Compound & Space group & Case & experimental value & Method & Remark & Work function Φ [eV] \\
\hline
two layers of pseudomorphic Ta on W(110) & - & - & - & r²SCAN+rVV10 & the added element's arrangement is assumed & 5.17 \\
Rh2Si (111) surface & Pnma, orthorhombic & outer planes as cut: Rh/Rh/Rh/Rh at depths of 0.0/0.2/0.3/0.5 Å, axes: 5.5 × 3.9 × 7.4 Å & - & optB88-vdW//rev-vdW-DF2 & not checked against measurements & 4.87 \\
ZrAl3 (101) surface & I4/mmm, tetragonal & outer planes as cut: Zr/Al/Al/Al at depths of 0.0/0.5/1.0/1.5 Å, axes: 4.0 × 4.0 × 17.3 Å & ZrAl3 (phase not stated): work function 3.31 eV (1400 K, approximate) & RPBE//rev-vdW-DF2 & not checked against measurements & 3.40 \\
Pd2Si & P-62m & (20-21) surface, outer planes as cut: Si/Pd/Pd/Pd at depths of 0.0/0.1/0.7/1.4 Å & Pd2Si (P-62m): work function 5.1 eV (approximate mid-value of reported values) & optB88-vdW//rev-vdW-DF2 & not checked against measurements; the surface reconstructs far from this termination & 4.90 \\
Ni2Al3 (01-11) surface & P-3m1, trigonal & outer planes as cut: Al/Al/Ni/Al at depths of 0.0/1.1/1.4/1.9 Å, axes: 4.0 × 4.0 × 4.9 Å & - & r²SCAN+rVV10//rev-vdW-DF2 & not checked against measurements & 4.68 \\
Cu(100) with a quarter monolayer of Cl & - & - & - & PBEsol & the added element's arrangement is assumed & 4.84 \\
Mo(110) under 1.5% of biaxial tension & - & - & - & r²SCAN+rVV10 & - & 4.68 \\
NiSi & Pnma & (101) surface, outer planes as cut: Ni/Ni/Si/Si at depths of 0.0/0.1/0.2/0.8 Å, axes: 5.2 × 3.4 × 5.6 Å & NiSi (Pnma): work function 4.84 eV (approximate value) & RPBE//rev-vdW-DF2 & not checked against measurements & 4.59 \\